Simulation summary

* 1L-HfS2/1L-ZrS2: r2SCAN+rVV10 with HSE06 band edges CBO (HfS2 relative to ZrS2) 0.135 eV
* 1L-MoTeS/1L-PtS2: r2SCAN+rVV10 with HSE06 band edges CBO (MoTeS relative to PtS2) -0.447 eV